Simulation summary

a shorted capacitor of polar (Pca21) Hf0.5Zr0.5O2 (001) between Ta-ended TaN(111) electrodes, 8 cation planes thick, ordered alloy, rock-salt TaN strained to fit the film, abrupt single-domain model, polarization counted from cubic fluorite, with 1/2 O removed and 1/2 N added for each outermost cation at its top interface, polarized toward the top interface, at the interface that the polarization points toward by r2SCAN+rVV10 (remark: not checked against measurements; an electrode reconstructed; the film reconstructed here) → areal density of Zr(film)–Ta(electrode) contacts 16.4 per nm², d_min(Zr_film–Ta_electrode) 2.88 Å, average Zr(film)–Ta(electrode) bond length 3.48 Å, areal density of Hf(film)–Ta(electrode) contacts 12.6 per nm², d_min(Hf_film–Ta_electrode) 2.92 Å, average Hf(film)–Ta(electrode) bond length 3.21 Å